First-principles data

TM gives triclinic Cl4 Pb1 Sn1 in P1̄ a calculated VBM–CBM gap of 2.96 eV. r²SCAN gives hexagonal Mg7 Sn1 in P6̄m2 (remark: doubtful: the k-mesh, or the interpolation on it, may be too coarse) a mean density of states in a window of roughly ±0.2 eV centred on EF of 0.455 states/eV per atom. r²SCAN predicts that monoclinic Al4 Ge3 P4 Si1 in Cm ((001) biaxial strain, ε = +1%) (remark: doubtful) has a mean electronic dielectric constant ε∞ of 9.660 and a directionally averaged long-wavelength refractive index of 3.108. r²SCAN gives tetragonal Cu2 V3 in I4/mmm (at 3 GPa) a volume change of -1.534 %.